DFT results

* gas-phase SiCl3(OCH2CF3) fragmentation yielding SiCl3 and OCH2CF3: PBE0-D3(BJ)//ωB97X-D3(BJ) (remark: not checked against measurements) bond dissociation energy at 0 K 4.71 eV